r2SCAN+rVV10//rev-vdW-DF2 predicts that the O-transfer step from adsorbed CF2O to the Ir(100) surface, CF2O* → CF2* + O* (remark: the same calculation in rev-vdW-DF2 missed its lab check) has a forward activation barrier from the adsorbed reactant of 0.52 eV and an apparent activation energy relative to the gas-phase reactant of -0.37 eV.
RPBE//rev-vdW-DF2 gives dissociation of adsorbed BH2OC(CH3)(CHC(CH3)(O)) into acac* and BH2* on Ru(0001) (acac: acetylacetonate) (remark: a lower, chelated state may have been missed) a forward activation barrier from the adsorbed reactant of 1.01 eV.
optB88-vdW//rev-vdW-DF2 gives the H-transfer step from adsorbed CH2C to the Rh(100) surface, CH2C* → CHC* + H* (remark: the same calculation in rev-vdW-DF2 missed its lab check) a forward activation barrier from the adsorbed reactant of 0.58 eV.
optB88-vdW//rev-vdW-DF2 predicts that the reaction H2O* → OH* + H* on Mo(321) precovered with 7.2 Cl per nm² (1.11 nm² cell) (remark: the same calculation in rev-vdW-DF2 missed its lab check on clean surfaces' barriers) has a forward activation barrier from the adsorbed reactant of 0.32 eV, a reverse activation energy relative to the separately adsorbed products of 1.59 eV and a transition-state destabilisation relative to the clean surface, both energies referenced to the gas (positive = less stable) of 0.10 eV.